First-principles data

formula, space group, case, method, ε(0), experiment
4H-SiC, P63mc, -1% biaxial strain in the (0001) plane, GGA-PBE, 10.4, "unstrained SiC (4H, P63mc): static permittivity = 10.2"
Al3 As2 Sb1, #119, -2% equibiaxial strain in (001), r²SCAN, 10.7, -